Calculations on intermetallic MnFe₃ [#221] (+1.5% biaxial strain in (001), no Poisson relaxation) with r²SCAN (remark: doubtful) yield a DOS near EF (about ±0.2 eV) of 1.532 states/eV per atom and an average electron speed at the Fermi level of 2.806 10⁵ m/s.
Calculations on Hf1 N2 O1 Si1 [#9] with GGA-PBE yield a mean Hf-site bond distance (CN = 4) of 2.063 Å.
Calculations on Hf3 N1 Si4 Zr2 [#160] with LAK yield a DOS near EF (about ±0.2 eV) of 0.403 states/eV per atom.
Calculations on rock-salt HgTe with WC yield a DOS near EF (about ±0.2 eV) of 0.563 states/eV per atom and an average electron speed at the Fermi level of 8.476 10⁵ m/s.
With MS2, we obtain for w-InN ((10-10)-plane biaxial strain: -2%) an E(ε) − E(0) of 8.764 meV/atom and an average in-plane stress (σxx + σyy)/2 (tensile > 0) of -4.287 GPa.
With PBE+U, we obtain for the manganese nickel zinc oxide Mn₅Ni₄Zn₃O₁₆ [#115] an E_form of -1.67 eV atom⁻¹.
Calculations on intermetallic CoPd [#59] ((010)-plane biaxial strain: +0.75%) with MEAM (force field) (remark: doubtful: it relaxed to a cell whose proportions differ from the given one's by over 8%) yield a mean atomic volume of 13.2 Å^3/atom.
Calculations on ordered InSe₀.₇₅S₀.₂₅ [#156] (P3m1 ordering, 0% unlike pairs) with SCAN (remark: doubtful: it includes the strain energy of another functional's geometry) yield an energy measured from that of the P3m1 ordering with an unlike-pair fraction of 17% of -0.006 meV/atom.